First-principles data

At the HSE06 trap levels in multiphonon rate equations with Poisson's equation level, threefold F beside two Sc in HfO2, 2.3 nm on 1 nm of SiO2 with a dipole of +0.2 V shows a log10 of the threshold voltage shift in mV of -1.32.